Computed values

DFT (PBEsol) predicts that F-site O in H$_{4}$PF [P6$_{3}$mc] (1/6 substitution) has a net spin moment of the cell of 1 μB and a largest spin moment on one atom of 0.095 μB. MACE-MPA-0 (machine-learned potential) gives intermetallic AuCuSn$_{2}$ [Pnnm] (remark: without LO-TO splitting) a highest zone-center phonon of 189 cm-1. PW91 gives an atomically thin sheet of ordered In$_{0.5}$Ga$_{0.5}$O (remark: doubtful) a work function of 4.4 eV. DFT (PBE) predicts that Cd$_{4}$Se$_{2}$STe [Pmm2] has a bulk modulus of 44 GPa. DFT (PBEsol) predicts that the (001) surface of alpha-cristobalite SiO2 [P41212] (8.9 Å film) (remark: doubtful: it includes the strain energy of another functional's geometry) has a surface energy of 2.0 J/m2. Experiment gives SiO2 (amorphous) a mean surface energy of 0.26 J/m² (296 K, total surface energy, anhydrous, heat of solution). r2SCAN meta-GGA gives the intermetallic Zr$_{2}$Rh(101) surface [I4/mcm] (film 10.5 angstroms in thickness) a work function of 3.7 eV. DFT (PBEsol) gives ordered Ge$_{2.5}$Si$_{0.5}$N$_{4}$ [I$\bar{4}$] an elastic constant C13 of 163.6 GPa, an elastic constant C33 of 288.3 GPa, an elastic constant C44 of 157.1 GPa, a Poisson's ratio (Hill average) of 0.277 and a Vickers hardness (empirical estimate) of 16.10 GPa. DFT (PBE) gives the (11-20) surface of Zn2STe [R3m] (8.1 Å film) an ionization potential of 5.4 eV. DFT (PBE) predicts that a film, in (001) orientation, of intermetallic Co$_{2}$Ni$_{2}$Cu (slab thickness of about 12 Å, indexed in the ordered cell, Co atoms nearest the surface replaced with Pt) has a magnetic moment of 0.6 μB/atom. DFT-LDA gives a sheet of SnZnSe2 [R3m] (1 layer) a formation energy of -0.3 eV/atom. DFT (PBEsol) predicts that the L10 AuCu(110) surface (film 12.0 angstroms in thickness) has a surface energy of 1.4 J/m2. DFT (PBE) predicts that the (10-10) surface of wurtzite CdTe [P63mc] (4.0 Å film) has an electron affinity of 3.7 eV. Experiment gives CdTe (zinc blende, F-43m) an electron affinity of 4.28 eV (300 K). r2SCAN meta-GGA gives a neutral Sc vacancy (12-fold site) in ScBAs$_{2}$ [Cm] (36-site supercell, all Δμ = 0 relative to the elemental phases) (remark: doubtful: it includes the strain energy of another functional's geometry) a formation energy of 3.7 eV. DFT (PBE) gives the ordered Zr$_{0.5}$Ti$_{0.5}$N(001) surface [Pmmn] (film 12.4 angstroms in thickness) a work function of 2.3 eV. MACE-MPA-0 (machine-learned potential) gives the intermetallic MoFeAl(100) surface [I4mm] (film 5.7 angstroms in thickness) a surface energy of 2.5 J/m2. r2SCAN+D3(BJ) predicts that a neutral Se-on-W antisite (site 1 of 3) in W2SSe3 [P-6m2] (36-atom cell) has a computed gap between filled and empty levels of 0.000 eV. PBE+rVV10L predicts that the (010) surface of Hf2TiCN2 [Imm2] (6.8 Å film) has a work function of 2.9 eV. DFT (PBEsol) predicts that Cl substituting for Te in Cd3ZnSe3Te [P3m1] (1 in 4) has a lattice constant a of 4.301 Å, a lattice constant c of 14.10 Å, a mean distance from the doped site to its 4 nearest neighbours of 2.715 Å and a change in volume per atom of 0.238 %. r2SCAN meta-GGA gives Si-site In in Zn$_{3}$Si$_{2}$GeN$_{6}$ [P31m] (1/6 substitution) a lattice constant a of 5.401 Å, a lattice constant c of 5.277 Å, a mean distance from the doped site to its 4 nearest neighbours of 2.143 Å and a change in volume per atom of 2.695 %. r2SCAN meta-GGA predicts that Li-site Cd (site 1 of 2) in ordered Li$_{0.8}$Na$_{0.2}$F [I4/mmm] (1/20 substitution) has a net spin moment of the cell of 1 μB and a largest spin moment on one atom of 0.144 μB. r2SCAN meta-GGA gives a neutral Ge-on-Si antisite (site 3 of 3) in Ti4Si3Ge [P2/m] (32-atom cell, from the pure elements) a formation energy of 0.1 eV. DFT (PBEsol) predicts that the intermetallic NiCuAl$_{2}$(100) surface [Imm2] (film 4.1 angstroms in thickness) has a mean distance to the nearest neighbour of 2.421 Å, a distance between the film's outermost nuclei of 2.886 Å and a shortest distance between two atoms of 2.398 Å. DFT (PBE) gives the (11-20) surface of Al2AsSb [R3m] (6.3 Å film) an electron affinity of 4.9 eV. DFT (PBE) predicts that the ordered CdS$_{0.5}$Se$_{0.5}$(11$\bar{2}$0) surface [R$\bar{3}$m] (film 4.0 angstroms in thickness) has a surface energy of 0.3 J/m2.